DFT results

gaseous SnFBr3, name: tribromofluorotin; binary-encounter-Bethe (BEB) theory on Hartree-Fock orbitals with an ωB97M-V threshold (remark: not checked against measurements); total electron-impact ionization cross section at 12 eV: 0.0919 Å²; total electron-impact ionization cross section at 15 eV: 1.99 Å²; total electron-impact ionization cross section at 20 eV: 5.68 Å²; total electron-impact ionization cross section at 30 eV: 10.4 Å²; total electron-impact ionization cross section at 50 eV: 14.0 Å²; total electron-impact ionization cross section at 70 eV: 14.6 Å²
gaseous ScCl3(OMe2), name: trichloro(dimethyl ether)scandium; binary-encounter-Bethe (BEB) theory on Hartree-Fock orbitals with an ωB97M-V threshold (remark: not checked against measurements; Hartree-Fock's electronic state may differ from DFT's); total electron-impact ionization cross section at 12 eV: 0.140 Å²; total electron-impact ionization cross section at 15 eV: 2.23 Å²; total electron-impact ionization cross section at 20 eV: 6.51 Å²; total electron-impact ionization cross section at 30 eV: 12.6 Å²; total electron-impact ionization cross section at 50 eV: 17.7 Å²; total electron-impact ionization cross section at 70 eV: 18.8 Å²